Calculated properties

When a Zn atom (neighbours O at 2.03, 2.05, 2.06 and 2.09 Å; nearest metal In at 2.97 Å; 2.15 Å from the defect) at an O vacancy (charge +1; the missing O was bonded to 2 Ga and 1 Zn; nearest metals Ga at 1.6 Å, Zn at 2.2 Å, Ga at 2.7 Å, Zn at 2.9 Å and Ga at 3.4 Å) in a-InGaZnO (In:Ga:Zn = 2:1:2) is calculated with HSE06 on r2SCAN geometries (remark: a learned potential made the glass; this form is never the stable one in HSE06), the s-orbital spin population in the atom's PAW sphere is 0.011 electrons, the p spin population ρp inside the atom's PAW sphere is 0.014 electrons and the d-orbital spin population in the atom's PAW sphere is 0.011 electrons. When Mg/Ti co-substituted wurtzite AlN with cation-site fractions of 12.5% Mg and 12.5% Ti (zero stress, single Al₃₆Mg₆Ti₆N₄₈ SQS, homogeneous polarization switching via the nonpolar h-BN-like phase) is calculated with r2SCAN+rVV10, the transition-state cell volume normalized per cation site is 20.56 Å^3, the c/a ratio at the saddle point is 1.315 and the calculated energy gap (at the transition state) is 1.40 eV. When a free-standing (1̄11) slab of monoclinic (P21/c) ZrO₂ with 5 cation layers (NH₃ uptake: 1 per 44 Å² per face) is calculated with r2SCAN+rVV10 (remark: not checked against measurements), the surface stress f along the 6.76 Å cell axis (f > 0 for tension) is 3.83 N/m, the diagonal component of the surface stress tensor perpendicular to the 6.76 Å lattice vector (tension taken as positive) is 2.36 N/m and the shear surface stress abs(f12) (axis 1 along the 6.76 Å lattice vector) is 0.36 N/m. When the etch step (*NH)(*O)2SiF + HF(g) + H2O(g) → (*NH)(*O)SiF2 + *OH + H2O(g) (HF breaking the Si-O back bond, with H2O as the proton's relay; NH in place of one of the site's O neighbours) on α-cristobalite SiO2(101) with 4.9 single silanols per nm² (1.63 nm² cell) is calculated with r2SCAN+rVV10, the E_HOMO (slab, before reaction, vs. vacuum) is -7.45 eV, the LUMO level of the slab before the etch step (E_vac = 0) is -1.46 eV, the highest occupied eigenvalue of the reacted slab, referenced to the vacuum level, with no gas-phase products present is -7.60 eV and the vacuum-referenced energy of the slab's lowest unoccupied state after reaction and desorption of any volatile product is -1.53 eV.